ordered InP0.5As0.5 (R3m, #160), (11-20)-oriented surface, 8.6 Å film
functional: PBEsol+D3(BJ)
ionization potential (IP): 5.10 eV

In3PAsSb (Imm2, #44), (010)-oriented surface, 8.9 Å film
functional: DFT (r2SCAN)
E_vac − E_CBM: 4.00 eV

Si2N2O (Cmc21)
functional: hybrid DFT (HSE06)
computed direct band gap: 6.449 eV

Cu2Sb-type manganese aluminum germanide (P4/nmm, #129)
functional: DFT (LDA)
net magnetic moment μ: 0.66 μB per atom
experiment: saturation moment per atom 0.567 μB (Cu2Sb type)